DFT results

- ordered Si0.5Ge0.5O2 [P-42_1m, No. 113]: DFT-LDA (remark: doubtful: it includes the strain energy of another functional's geometry) heat of formation -2.5 eV/atom
- ordered W0.5Mo0.5S3 [Cmmm, No. 65]: GGA-PBE heat of formation -0.1 eV/atom